| Crystal | Symmetry | Functional | Magnetization M [Bohr magnetons per atom] |
|---|---|---|---|
| In₃LaTi₂ | P4/mmm | PBEsol+SOC | 0.19 |